Calculated properties

| formula | system | theory | remark | result |
|---|---|---|---|---|
| bare TiN(100) | reaction ZnEt2 → C4H9Zn* + H* (by C-H scission, with the H going to the surface's N; ZnEt2 = diethylzinc), 1.16 nm² cell | r2SCAN+rVV10 | not checked against measurements; the product is barely a minimum | reaction energy before product desorption, relative to the separated reactants 0.14 eV |
| Mo(NH)(OH)Cl2* → Mo(NH)Cl2* + OH* on the Mo/N-terminated β-Mo2N(001) surface | - | harmonic transition-state theory on rev-vdW-DF2 | this method missed its lab check on barriers; the program warned about an electronic state | log10 of the rate constant of the forward reaction in s⁻¹ at 200 °C 1.0; log10 of the rate constant of the forward reaction in s⁻¹ at 300 °C 3.2; log10 of the rate constant of the forward reaction in s⁻¹ at 400 °C 4.7; log10 of the reverse rate constant in s⁻¹ at 300 °C, per site at unit coverages 9.1 |
| extra Mo atom in phosphosilicate glass with one P to eight Si | mean over cells' lowest sites | DD-PBE0 on r2SCAN geometries | not checked against measurements; the glass is a bond-switching model; an electronic state is unsure; this method may prefer other sites | trap level Et − Ev (+1/0) 6.11 eV |
| scission of RhI* into Rh* and I* on a RhAl(110) surface exposing both Al and Rh | - | rev-vdW-DF2 | this method puts whole depositions too far uphill | reaction energy with each species adsorbed separately 0.12 eV |